Simulation summary

| Compound | Symmetry | Functional | Electron correlation contribution to the cohesive energy [eV atom⁻¹] |
|---|---|---|---|
| Ba3 O7 Sn2 | I4/mmm | derived from AFQMC on cohesion (with the RPA's size correction) | 2.11 |
| rock-salt barium monoselenide | Fm-3m | derived from AFQMC on cohesion (with the RPA's size correction) | 1.29 |
| B2 Li4 O5 | C2/c | derived from AFQMC on cohesion (with the RPA's size correction) | 1.53 |
| Be1 Li1 Sb1 | P6_3mc | derived from AFQMC on cohesion (with the RPA's size correction) | 1.35 |
| Ge2 Li1 N3 | Cmc2_1 | derived from AFQMC on cohesion (with the RPA's size correction) | 2.14 |
| Mg2 O3 Zn1 | P-3m1 | derived from AFQMC on cohesion (with the RPA's size correction) | 1.54 |
| ordered Mg0.5Cd0.5O | R-3m | derived from AFQMC on cohesion (with the RPA's size correction) | 1.66 |
| Ba1 Be2 O8 P2 | P-3m1 | derived from AFQMC on cohesion (with the RPA's size correction) | 1.82 |